formula; space group; functional; remark; energy of mixing from CuIn3P2S2 and CuGa3P2S2 in the P-4m2 structure [meV/atom]
GaIn5Cu2P4S4; I-42m; HSE06; doubtful: it includes the strain energy of another functional's geometry; 1.793